Calculated properties

Q: What does TASK give for an O vacancy near the interface of monoclinic ZrO₂(001) on amorphous SiO₂ (distance from interface 2 into m-ZrO₂: 0.8 Å, site bonded to 2 zirconium atoms) (remark: one site in one model; one charge is only metastable; the same calculation in HSE06 missed its lab check)?
A: The transition level above valence band of monoclinic ZrO2 (-1/-2) is 5.20 eV.